{"compound": "gaseous La(OH)(OiPr)2⁺", "system": "doublet, cation of: hydroxodiisopropoxolanthanum", "method": "ωB97X-D3(BJ)", "shortest center-to-ligand La-O distance [Å]": 2.107, "maximum centre-to-ligand La–O distance [Å]": 2.536, "minimum O-La-O angle [°]": 100, "maximum O–La–O valence angle [°]": 113}